Relaxed structures from a DFT study of the aqueous oxidation of the Si-Si bond of Si(OH)3-Si(OH)3 (a cluster model of silicon) by HO2⁻; 3 further explicit waters, multistep oxidation

They can include metastable forms and fragments. Learned potentials proposed many of the starting structures.

The reactants' complex (13 H, 11 O and 2 Si atoms, charge -1, singlet), relaxed in B3LYP-D4 in a continuum of water:
26
pbc="F F F"
O 0.043 -1.647 2.243
Si 1.098 -0.848 1.23
O 1.078 0.74 1.387
O 2.538 -1.561 1.686
Si 0.541 -1.384 -0.986
O 0.469 -2.995 -1.36
O 1.593 -0.681 -2.052
O -1.018 -0.901 -1.32
O 1.925 2.475 -0.287
O 1.49 2.021 -1.586
O -1.181 1.843 -1.316
O -1.404 1.725 1.344
O -2.442 -0.943 1.118
H -0.901 -1.493 2.024
H 1.608 1.735 0.358
H 3.346 -1.133 1.366
H 1.198 -3.56 -1.063
H 1.71 0.292 -1.919
H -1.151 0.073 -1.431
H 0.497 2.099 -1.543
H -1.355 1.913 -0.334
H -1.842 2.395 -1.76
H -0.463 1.383 1.424
H -1.948 0.915 1.406
H -3.282 -1.421 1.184
H -2.146 -1.04 0.185

The products' complex (13 H, 11 O and 2 Si atoms, charge -1, singlet), relaxed in B3LYP-D4 in a continuum of water:
26
pbc="F F F"
O -0.315 -1.935 3.837
Si -0.696 -1.453 2.32
O -1.934 -0.412 2.539
O -1.112 -2.776 1.454
Si 1.022 0.02 0.198
O 1.626 1.475 0.673
O -0.181 0.096 -0.845
O 2.236 -0.894 -0.47
O 0.568 -0.7 1.613
O 0.024 1.84 -2.806
O -2.421 0.964 0.269
O -1.337 -2.25 -1.184
O 1.945 3.202 -1.425
H 0.328 -2.65 3.944
H -2.181 0.148 1.753
H -1.202 -2.667 0.468
H 1.294 2.764 -2.033
H 0.338 1.377 -3.597
H 3.055 -0.976 0.04
H -0.068 1.128 -2.099
H -2.362 1.925 0.374
H -1.58 0.697 -0.211
H -0.884 -1.352 -1.155
H -0.772 -2.805 -1.741
H 1.807 2.124 -0.052
H 2.804 3.109 -1.865

An intermediate (13 H, 11 O and 2 Si atoms, charge -1, singlet), relaxed in B3LYP-D4 in a continuum of water:
26
pbc="F F F"
O 0.284 -2.614 0.104
Si 0.273 -1.187 0.944
O 1.818 -0.719 1.337
O -0.407 -1.646 2.379
Si -0.915 0.552 -0.161
O -2.16 0.153 -1.228
O -0.368 2.151 -0.106
O -2.054 0.853 1.151
O 0.269 1.314 -2.607
O 0.371 0.324 -1.532
O 0.607 -2.146 -2.592
O -1.143 0.678 3.682
O 2.976 0.499 -0.846
H 0.405 -2.561 -0.874
H 2.34 -0.267 0.632
H -0.618 -0.902 2.991
H -1.851 -0.109 -2.107
H -0.909 2.727 0.453
H -2.775 0.208 1.198
H -0.402 1.286 3.82
H -0.187 -2.372 -3.1
H 0.497 -1.191 -2.352
H -1.491 0.892 2.775
H 0.196 2.138 -2.084
H 2.042 0.509 -1.18
H 3.201 1.429 -0.695

An intermediate (13 H, 11 O and 2 Si atoms, charge -1, singlet), relaxed in B3LYP-D4 in a continuum of water:
26
pbc="F F F"
O 1.491 -0.845 1.457
Si -0.041 -0.273 1.035
O 0.015 0.99 2.256
O -1.335 -1.118 1.732
Si -0.36 1.291 -0.734
O -1.803 1.1 -1.522
O 0.909 1.231 -1.803
O -0.463 2.869 -0.263
O -0.157 -1.561 -0.355
O -0.154 -2.944 0.125
O 1.691 -1.367 -2.31
O -2.222 -1.549 -2.088
O 1.29 3.308 1.807
H 1.76 -1.636 0.967
H 0.255 0.675 3.142
H -1.624 -0.777 2.59
H -2.034 0.188 -1.821
H 1.265 0.343 -2.048
H 0.187 3.174 0.413
H -0.819 -2.887 0.842
H 2.575 -1.565 -1.965
H 1.069 -1.582 -1.569
H -1.455 -1.668 -1.47
H -1.891 -1.823 -2.957
H 0.979 3.974 2.438
H 0.871 2.453 2.098
